Simulation summary

* argon–bismuth neutral-atom pair in isolation, lowest-energy electronic solution found, vs. two non-interacting atoms: scalar-relativistic PBE0 (remark: not checked against measurements; lacks spin-orbit coupling, which matters here) interaction energy (1 Å apart) 193.0 eV, interaction energy (1.1 Å apart) 131.7 eV, interaction energy (1.2 Å apart) 91.08 eV, interaction energy (1.3 Å apart) 63.30 eV, interaction energy (1.4 Å apart) 44.07 eV, interaction energy (1.5 Å apart) 30.72 eV
* titanium–iron neutral-atom pair in isolation, lowest-energy electronic solution found, vs. two non-interacting atoms: scalar-relativistic CCSD(T) (remark: not checked against measurements) interaction energy (1.2 Å apart) 12.65 eV
* oxygen–palladium neutral-atom pair in isolation, lowest-energy electronic solution found, vs. two non-interacting atoms: scalar-relativistic ωB97M-V (remark: not checked against measurements) interaction energy (1.1 Å apart) 24.97 eV, interaction energy (1.2 Å apart) 13.57 eV, interaction energy (1.3 Å apart) 6.622 eV, interaction energy (1.4 Å apart) 2.430 eV, interaction energy (1.5 Å apart) -0.009 eV, interaction energy (1.6 Å apart) -1.312 eV
* titanium–tungsten neutral-atom pair in isolation, lowest-energy electronic solution found, vs. two non-interacting atoms: scalar-relativistic MP2 (remark: not checked against measurements; lacks spin-orbit coupling, which matters here) interaction energy (1 Å apart) 120.4 eV, interaction energy (1.1 Å apart) 69.64 eV
* nickel–tantalum neutral-atom pair in isolation, lowest-energy electronic solution found, vs. two non-interacting atoms: scalar-relativistic CCSD(T) (remark: not checked against measurements; lacks spin-orbit coupling, which matters here) interaction energy (1.3 Å apart) 26.04 eV, interaction energy (1.4 Å apart) 14.37 eV, interaction energy (1.5 Å apart) 7.419 eV, interaction energy (1.6 Å apart) 3.479 eV, interaction energy (1.8 Å apart) -0.730 eV, interaction energy (2 Å apart) -1.716 eV
* scandium–molybdenum neutral-atom pair in isolation, lowest-energy electronic solution found, vs. two non-interacting atoms: scalar-relativistic ωB97M-V (remark: not checked against measurements) interaction energy (0.6 Å apart) 875.8 eV, interaction energy (0.7 Å apart) 521.5 eV, interaction energy (0.8 Å apart) 305.8 eV, interaction energy (0.9 Å apart) 181.8 eV, interaction energy (1 Å apart) 111.5 eV, interaction energy (1.1 Å apart) 69.12 eV
* an isolated pair of neutral Mo and Cd atoms, lowest electronic state found, relative to the separate atoms: scalar-relativistic PBE0 (remark: not checked against measurements) interaction energy (2.4 Å apart) 0.529 eV, interaction energy (2.6 Å apart) -0.045 eV, interaction energy (2.8 Å apart) -0.263 eV
* Hf + Hf system (two neutral atoms in free space), lowest-energy electronic solution found, vs. two non-interacting atoms: scalar-relativistic PBE0 (remark: not checked against measurements; lacks spin-orbit coupling, which matters here) interaction energy (1.1 Å apart) 154.9 eV, interaction energy (1.2 Å apart) 95.96 eV, interaction energy (1.3 Å apart) 60.17 eV, interaction energy (1.4 Å apart) 37.16 eV, interaction energy (1.5 Å apart) 22.39 eV, interaction energy (1.6 Å apart) 13.07 eV
* technetium–barium neutral-atom pair in isolation, lowest-energy electronic solution found, vs. two non-interacting atoms: scalar-relativistic LDA (remark: not checked against measurements) interaction energy (0.8 Å apart) 647.3 eV, interaction energy (0.9 Å apart) 409.3 eV, interaction energy (1 Å apart) 260.7 eV, interaction energy (1.1 Å apart) 164.9 eV, interaction energy (1.2 Å apart) 104.7 eV, interaction energy (1.3 Å apart) 65.86 eV
* hydrogen–krypton neutral-atom pair in isolation, lowest-energy electronic solution found, vs. two non-interacting atoms: scalar-relativistic ωB97M-V (remark: not checked against measurements) interaction energy (0.05 Å apart) 6967.5 eV, interaction energy (0.07 Å apart) 4367.2 eV, interaction energy (0.1 Å apart) 2565.3 eV, interaction energy (0.125 Å apart) 1790.5 eV, interaction energy (0.15 Å apart) 1304.1 eV, interaction energy (0.2 Å apart) 749.7 eV
* magnesium–barium neutral-atom pair in isolation, lowest-energy electronic solution found, vs. two non-interacting atoms: scalar-relativistic PBE0 (remark: not checked against measurements) interaction energy (1.8 Å apart) 10.01 eV, interaction energy (2 Å apart) 5.690 eV, interaction energy (2.2 Å apart) 3.364 eV, interaction energy (2.4 Å apart) 2.049 eV, interaction energy (2.6 Å apart) 1.313 eV, interaction energy (2.8 Å apart) 0.850 eV
* an isolated pair of neutral Zn and Br atoms, lowest electronic state found, relative to the separate atoms: scalar-relativistic r²SCAN (remark: not checked against measurements) interaction energy (2 Å apart) -1.477 eV, interaction energy (2.2 Å apart) -2.017 eV